Calculated properties

r2SCAN run on ScGe in P2₁/m finished: density of states within about 0.4 eV of the Fermi level = 0.473 states/eV per atom
HSEsol run on FrAsH in C2/m finished: theoretical smallest direct gap = 1.167 eV, hole mass (harmonic mean over directions) = 0.587 m_e
PET-OMAD-S (machine-learned potential) run on HfTi₅Ga₆ in Immm, neutral antisite Hf on the Ga sublattice (HfGa) (next to 4 Ga, 2 Hf and 6 Ti), 36-atom cell, from the pure elements finished: defect formation energy = 1.57 eV
HISS run on (001)-oriented UAsS surface in P4/nmm, 7.9 Å film finished: net moment = 0.85 μB per atom
r2SCAN run on (101̄0)-oriented Rh₂Co surface in P3̄m1, 9.1 Å film finished: surface energy = 2.41 J/m²
rMGGAC run on CsP₂H₃O₆ in P1̄ finished: theoretical widest gap near the Fermi level = 6.770 eV, theoretical gap between filled and empty levels = 6.770 eV
LDA run on PbTe₃ in P4/nmm, Al replacing Pb (AlPb), 1 in 8 finished: density of states within about 0.4 eV of the Fermi level = 0.453 states/eV per atom
r2SCAN run on (001)-oriented Tl₂CdGeSe₄ surface in I4̄2m, 6.7 Å film finished: electron affinity = 5.34 eV